Computed values

Within DFT-HSE06, BaSrPtZn [R3m] (remark: doubtful: it includes the strain energy of another functional's geometry) is found to have a formation energy of -0.62 eV/atom.
Within r²SCAN+rVV10, a two-dimensional structure of GeBi2S2Te2 [R3m] (1L) is found to have a formation energy of -0.22 eV/atom.
CdSb2 [P-3m1] was studied in PET-MAD-S 1.6 (machine-learned potential), where its formation energy equals 0.04 eV/atom.
HfZrTaTe6 [Cm] was studied in HSE06+D3(BJ), where its formation energy equals -0.80 eV/atom.
Mn6Si3Ge [R3m] was studied in DFT-PBEsol, where its formation energy equals -0.26 eV/atom.
Within PET-OMAD-S (machine-learned potential), Na6LaLuAs4 [C2/m] is found to have a formation energy of -0.62 eV/atom.
BaAu2GaSi [P4/nmm] was studied in MS-PBEl (remark: doubtful: it includes the strain energy of another functional's geometry), where its formation energy equals -0.56 eV/atom.
ZrNb3Fe4P4 [Pm] was studied in DFT-PBEsol, where its formation energy equals -1.08 eV/atom.